one adsorbed Bi atom on an Cu(111) substrate
functional: r²SCAN+rVV10
shortest adatom–Cu bond length at the saddle point of the hop with the lowest activation energy: 2.55 Å
vertical distance above the clean surface's outermost atom at the saddle of the minimum-barrier hop: 2.10 Å
Bader partial charge at the lowest-barrier hop's transition state: 0.14 e
magnitude of the adatom's Hirshfeld spin moment at the transition state of the lowest-barrier hop: 0.00 μ_B